r2SCAN meta-GGA predicts that thallium copper neptunium sulfide (TlCuNpS₃) (Cmcm) has a 5f orbital population per Np atom (occupied states) of 4.0, a DOS-weighted average of E − E_VBM over occupied Np 5f states of -0.77 eV, a 3p orbital population per S atom (occupied states) of 4.6 and a DOS-weighted average of E − E_VBM over occupied S 3p states of -2.72 eV.
r2SCAN meta-GGA predicts that silver tin phosphide (Ag₃Sn₅P₆) (I4̄3m) has a 4d orbital population per Ag atom (occupied states) of 9.8, a DOS-weighted average of E − E_VBM over occupied Ag 4d states of -4.32 eV, a 5s orbital population per Sn atom (occupied states) of 1.4, a DOS-weighted average of E − E_VBM over occupied Sn 5s states of -7.57 eV, a 5p orbital population per Sn atom (occupied states) of 2.2 and a 3p orbital population per P atom (occupied states) of 3.7.